rev-vdW-DF2 run on adsorbate-free anatase TiO2(101), ordered monolayer of the thiol C18H38S (R-SH → RS* + H*, R = octadecyl, H* on a surface anion), 5.17 molecules per nm², 2 per cell (remark: this kind of calculation missed its lab check; such tilts were far too large; not every molecule is bonded to the surface; protons moved, so the layer isn't quite the equation's product) finished: avg. tail tilt vs. surface normal = 27 degrees
PBEsol on HSE06 geometries run on β-Ga2O3 in C2/m, Fe on Ga's site, charge 0, spin 5/2, on the Ga site with 6 O at a mean 2.00 Å, about Cs symmetry, nucleus: Ga with 4 O at 1.83 to 1.86 Å, 3.3 Å from the atom with the most spin, mean of 2 alike (remark: the isotropic part lacks core polarization) finished: ⁶⁹Ga isotropic hyperfine coupling = 9.08 MHz, dipolar hyperfine coupling T(⁶⁹Ga) (A∥ = A_iso + 2T) = 0.91 MHz
scalar-relativistic PBE0 run on an isolated pair of neutral Be and Pd atoms, lowest electronic state found, head-on collision, by centre-of-mass energy (remark: not checked against measurements) finished: r_min(E = 1 eV) = 1.419 Å, r_min(E = 3 eV) = 1.337 Å, r_min(E = 10 eV) = 1.179 Å, r_min(E = 30 eV) = 0.989 Å, r_min(E = 100 eV) = 0.762 Å, r_min(E = 300 eV) = 0.549 Å
LDA on r²SCAN geometries run on InSb in F-43m, intrinsic stacking fault on (111), under 3% compressive strain along the plane's normal, counting the work against that constant stress (remark: not checked against measurements) finished: planar fault energy = 46.1 mJ/m²
r²SCAN+rVV10 run on shorted FeCAP made of (001)-oriented Pca21 Hf0.5Zr0.5O2 and (111)-oriented, titanium-terminated TiN electrodes, 8 cation planes thick, ordered alloy, rock-salt TiN strained to fit the film, abrupt single-domain model, polarization counted from cubic fluorite, with 1/2 F added for each outermost cation at its top interface, at the bottom electrode (remark: this method missed its lab check; sensitive to spin; includes any change in the interface's bonding) finished: ΔφBn on switching P from pointing toward the electrode to pointing away from it = 0.41 eV, change in electron Schottky barrier height on polarization reversal, scaled to a thick film (P away from minus toward the electrode) = 0.43 eV, effective screening length of the metal–ferroelectric interface = 0.035 Å
transition-state theory on RPBE//r²SCAN+rVV10 run on otherwise bare Ge(001)-2×1 surface with a full top layer of Si atoms, reaction AsH3(g) → AsH2* + H* (dissociative adsorption) at the two atoms of one dimer (bare Si and bare Si), 2.56 nm² cell (remark: r2SCAN+rVV10 missed its lab check on barriers) finished: log10 of the number of barrier crossings per second per free site from the gas at 1 Torr, 300 °C = 1.0, log10 of the number of barrier crossings per second per free site from the gas at 1 Torr, 400 °C = 1.2, log10 of the number of barrier crossings per second per free site from the gas at 1 Torr, 500 °C = 1.4, base-10 logarithm of the rate constant (s⁻¹) at 300 °C, with the adsorbed state as the initial state = 8.9, base-10 logarithm of the rate constant (s⁻¹) at 400 °C, with the adsorbed state as the initial state = 9.5, base-10 logarithm of the rate constant (s⁻¹) at 500 °C, with the adsorbed state as the initial state = 9.9
r²SCAN+rVV10 run on clean TiN(100), inhibitor layer of butylsilane (bound by SiH3(nBu) → SiC4H11* + ½ H2), 1.78 nm² cell (remark: this method missed its lab check on layers' densities and losses; its electronic state is in doubt; the full layer is unfavourable at 200 °C and 100 Pa) finished: differential reaction energy per molecule between coverages of 5 and 5.6 nm⁻² = -0.42 eV, differential reaction energy per molecule between coverages of 5.6 and 6.2 nm⁻² = 3.31 eV
HSE06 run on zinc-blende aluminium antimonide, Sn replacing Al finished: nearest-neighbor Sn-Sb distance (charge state 0) = 2.84 Å, Sn off-site displacement, q = 0 = 0.06 Å, nearest-neighbor Sn-Sb distance (charge state -1) = 2.83 Å, Sn off-site displacement, q = -1 = 1.67 Å